Computed values

| crystal | case | theory | remark | result |
|---|---|---|---|---|
| Mo(C6H6)2 adsorbed on amorphous HfO2 with 6.7 OH per nm² | coverage 0.84 per nm², intact | ωB97M-V//r²SCAN+rVV10 | not checked against measurements; one small patch, and a learned potential made the glass | adsorbate binding energy E$_b$ (more negative = stronger binding) -1.28 eV |
| Ru(C5H7O2)3 adsorbed on Si-modified Ru(0001) (15.7 Si adatoms per nm²) | 1.59 nm² cell, acac: acetylacetonate | rev-vdW-DF2 | this method missed its lab check on clean surfaces; the search may have missed a lower arrangement of the layer | adsorption energy ΔE$_{ads}$ (exothermic negative) -1.01 eV |
| Y(MeCp)3 adsorbed on bare Cu(111) | molecular adsorption, coverage 0.67 nm⁻² | vdW-DF2 | the same calculation in r2SCAN+rVV10 missed its lab check | adsorbate binding energy E$_b$ (more negative = stronger binding) -0.70 eV |
| Ni(acac)2 adsorbed on Al/Ni-terminated NiAl(110) precovered with 12.2 Al per nm² | 1.64 nm² cell, acac: acetylacetonate | r²SCAN+rVV10//rev-vdW-DF2 | the same calculation in rev-vdW-DF2 missed its lab check on clean surfaces; an adsorbed state may be short-lived | adsorption energy ΔE$_{ads}$ (exothermic negative) -3.55 eV |
| HBr adsorbed on Si(100)-(2×1), with one F on each dimer atom | coverage 0.85 per nm², intact | rev-vdW-DF2//r²SCAN+rVV10 | not checked against measurements | adsorbate binding energy E$_b$ (more negative = stronger binding) -0.17 eV |
| CoCp(CO)2 adsorbed on hydroxylated α-Al2O3(0001), with 15.3 bridging OH per nm² | molecular adsorption, coverage 0.73 nm⁻² | rev-vdW-DF2//r²SCAN+rVV10 | not checked against measurements | adsorbate binding energy E$_b$ (more negative = stronger binding) -0.71 eV |
| AlHMe2 adsorbed on bare Ge(100), with buckled dimers (p(2×2)) | molecular adsorption, coverage 0.78 nm⁻² | HSE06-D3//r²SCAN+rVV10 | the same calculation in r2SCAN+rVV10 missed its lab check; counts from the monomer, though the vapour can be largely dimers; at best metastable, as a reacted form is lower in r2SCAN+rVV10 | adsorbate binding energy E$_b$ (more negative = stronger binding) -1.21 eV |
| Al(C2H5)2(EtCp) adsorbed on Al/Ir-terminated IrAl(110) | - | rev-vdW-DF2 | this method missed its lab check | adsorption energy ΔE$_{ads}$ (exothermic negative) -3.36 eV; formation energy E$_f$ with respect to solid aluminum and gaseous CH$_4$ and H$_2$ 6.37 eV |
| CH$_3$ on bare CoSi$_2$(111) terminated by a Si-Co-Si trilayer | molecular adsorption, coverage 0.91 nm⁻² | rev-vdW-DF2 | not checked against measurements | adsorbate binding energy E$_b$ (more negative = stronger binding) -2.44 eV |
| AlCl3 on W(110) with one threefold-hollow O per two surface W atoms in a (2×1) arrangement | coverage 0.88 × 10¹⁴ cm⁻², molecular state | r²SCAN+rVV10 in VASP | not checked against measurements; counts from the monomer, though the vapour can be largely dimers; at best metastable, as a reacted form is lower in r2SCAN+rVV10 | adsorbate binding energy E$_b$ (more negative = stronger binding) -1.96 eV |
| atomic O adsorbed on bare diamond(100), with symmetric dimers (2×1) | coverage of 0.99 nm⁻² | rev-vdW-DF2//r²SCAN+rVV10 | the same calculation in r2SCAN+rVV10 missed its lab check | adsorbate binding energy E$_b$ (more negative = stronger binding) -5.26 eV; E$_{ad}$ referenced to 0.5 O$_2$ -2.18 eV |
| SiMe3(NMe2) adsorbed on fluorinated β-Ga2O3(010), with 2.9 terminal F and 8.7 bridging F per nm² | coverage 0.73 per nm², intact | r²SCAN+rVV10 | not checked against measurements; the surface is metastable, as it has a lower form | adsorbate binding energy E$_b$ (more negative = stronger binding) -1.85 eV |